Simulation summary

When orthorhombic Ni5Al3 (Cmmm, no. 65) is calculated with DFT-r2SCAN, the magnetization M is 0.00 μB per atom.
We ran r2SCAN+rVV10 on CsKCl (P4/nmm) and found that its enthalpy of formation is -1.44 eV atom⁻¹.
When rhombohedral Bi2SnTe4 (R-3m, no. 166) is calculated with HSE06 with spin-orbit coupling, the theoretical bandgap is 0.00 eV.
We ran DFT-r2SCAN on hexagonal CsKBi4 (P6_3mc, no. 186) and found that its density is 7.39 g/cm3, its E_coh is 2.10 eV atom⁻¹ and its total density of states (TDOS) at E_F is 0.473 per eV per atom.